DFT results

We ran r²SCAN on CaYIr6B4 [Pmmm] and found that its local magnetic moment on Y is 0.11 μB. We ran r²SCAN on Sc3RhAg [Cmcm] and found that its local magnetic moment on Rh is 0.05 μB.